Calculated properties

Calculations on a substitutional Pb impurity at the Al site in SrAl2Si2 in P-3m1, #164 (1 in every 12 substituted) with DFT-PBEsol yield a substitution energy of 1.22 eV.
With DFT-PBEsol, we obtain for a substitutional O impurity at the N site (site 1 of 3) in HfZrNbN3 in C2, #5 (1 in every 15 substituted) (remark: doubtful: it includes the strain energy of another functional's geometry) a substitution energy of -1.14 eV.
Calculations on a film with its surfaces parallel to the (10-10) planes of TaMo3N4 (with a thickness of about 7 Å) with r2SCAN+D3(BJ)+SOC yield a work function of 4.57 eV.
With rev-vdW-DF2, we obtain for a neutral Mo antisite on the Se site (site 2 of 3) in TaMoSe3Te in P3m1, #156 (supercell size: 24 atoms, reference: pure elements) a formation energy of 3.51 eV.
Calculations on zinc blende Si0.5Ge0.5 with GFN1-xTB (tight binding) yield a volume of 23.1 Å³/atom.
Calculations on the neutral Si vacancy (site 2 of 5) in ordered Sn0.25Si1.25Ge0.5C in P1, #1 (24-atom simulation cell) with revTPSS yield a density of states within about 0.4 eV of the Fermi level of 0.154 states/eV per atom.
With revTPSS, we obtain for Bi substituting for W in WMoS2Te2 in P3m1 (1 in 4) (remark: doubtful: it includes the strain energy of another functional's geometry) a substitution energy of 3.80 eV.
Calculations on Cs5RbCl6 in P-3m1 with DFT (r2SCAN) yield a calculated smallest direct gap of 5.638 eV.
With LAK, we obtain for the neutral Si vacancy in Pd2Si (palladium silicide) in Pnma, #62 (24-site supercell, μ_Pd at the Pd-rich limit) (remark: doubtful: it includes the strain energy of another functional's geometry) a formation energy of -0.67 eV.
With DFT-PBEsol, we obtain for ZnTe in F-43m a formation energy of -0.40 eV/atom. In experiments on ZnTe (F-43m), the formation enthalpy is -120.5 kJ/mol (zincblende, 298 K).
Calculations on P substituting for C (next to 3 Hf and 3 W) in Hf3WAl2C2 in P3m1 (1 in 8) with r2SCAN+rVV10 yield a density of states within about 0.4 eV of the Fermi level of 0.311 states/eV per atom.
Calculations on the (100) monoclinic gallium oxide surface (d_slab = 6.0 Å) with DFT-PBE yield a calculated band gap of 2.27 eV. When bulk Ga2O3 (β, C2/m) is measured, the optical gap is 4.7 eV (single crystal, (100) face, UV transmission).